DFT results

r2SCAN+rVV10 run on trigonal ordered SnS1.5Te0.5 [#156], on the lattice of Zr2S3Te finished: density of states N(E) averaged over approximately EF ± 0.2 eV = 0.212 states/eV per atom
mBEEF run on tetragonal CoPt8 [#139], at 10 GPa finished: density of states N(E) averaged over approximately EF ± 0.2 eV = 1.006 states/eV per atom, spin polarization near the Fermi level = -15.21 %, maximum local spin moment = 2.297 μB
r2SCAN run on Heusler TiRu2Al finished: density of states N(E) averaged over approximately EF ± 0.2 eV = 0.881 states/eV per atom, mean magnitude of the group velocity on the Fermi surface = 3.467 10⁵ m/s
optB88-vdW run on tetragonal TaHfMoRh [#99], on the lattice of TaNbMoRh finished: density of states N(E) averaged over approximately EF ± 0.2 eV = 0.501 states/eV per atom
r2SCAN+D3(BJ) run on monoclinic Hf2SnS4TeSe [#8], +3.38% shear strain between [100] and [010] finished: density of states N(E) averaged over approximately EF ± 0.2 eV = 0.225 states/eV per atom, strain energy per atom = 2.258 meV per atom, τ = 0.368 GPa
HSE06 run on orthorhombic Cu2SnO3 [#44] finished: density of states N(E) averaged over approximately EF ± 0.2 eV = 0.079 states/eV per atom
PBEsol run on A15 V3Ir finished: density of states N(E) averaged over approximately EF ± 0.2 eV = 0.660 states/eV per atom
rVV10 run on TaWS3Te [P3m1], +3% uniaxial strain along [1-100], other dimensions held finished: density of states N(E) averaged over approximately EF ± 0.2 eV = 0.483 states/eV per atom, strain energy per atom = 10.15 meV per atom, σ (uniaxial, tension positive) = 4.942 GPa